Simulation summary

compound & case & functional & remark & d_min(Ir–X), X = any neighbouring atom [Å] \\
\hline
interstitial Ir in a-SiOₓ with stoichiometry parameter x = 1.75 & for q = 0, averaged over cells with only the lowest-energy site of each counted & r²SCAN & this method missed its lab check; the glass is a bond-switching model & 2.17 \\
interstitial Ir in amorphous SrTiO3 & for q = +1, averaged over cells with only the lowest-energy site of each counted & r²SCAN & this method missed its lab check; a learned potential made the glass & 2.02 \\
interstitial Ir in amorphous SnO2 & for q = -1, averaged over cells with only the lowest-energy site of each counted & r²SCAN & this method missed its lab check; a learned potential made the glass; charge or spin leaves the guest in some cells & 2.02 \\